* H diffusion along the Cu(111)/Al-terminated α-Al₂O₃(0001) coincidence interface, matched at 13:4 surface cells, rotated by 13.9°, Al2O3 strained by -4.2% and -4.2%: RPBE (remark: the same calculation in r2SCAN missed its lab check; an idealized interface; the cell's two interfaces act on each other across the thin layer) interstitial H migration energy along [1̄01] 0.28 eV, interstitial H migration energy along [12̄1] 0.28 eV
* H diffusion along the coherent interface of Ir(111) with Ru(0001), matched at 1:1 surface cells, rotated by 0°, Ru strained by 0.5% and 0.5%: DFT (r2SCAN) (remark: this method missed its lab check; an idealized interface; the defect probably lies lower away from the interface) interstitial H migration energy along [1̄01] 0.38 eV, interstitial H migration energy along [12̄1] 0.38 eV
* H diffusion along the coincidence interface of Mo(110) with two sheets of graphene, matched at 16:22 surface cells, rotated by 6.2°, graphene strained by -0.1% and -2.6%: rev-vdW-DF2 (remark: the same calculation in r2SCAN missed its lab check; an idealized interface) interstitial H migration energy along [1̄11] 0.80 eV, interstitial H migration energy along [11̄2] 0.80 eV
* H diffusion along the coincidence interface of Ru(0001) with Ti(0001), matched at 16:13 surface cells, rotated by 13.9°, Ti strained by 2.2% and 2.2%: DFT (PBEsol) (remark: the same calculation in r2SCAN missed its lab check; an idealized interface; the defect probably lies lower away from the interface) interstitial H migration energy along [21̄1̄0] 0.45 eV, interstitial H migration energy along [011̄0] 0.45 eV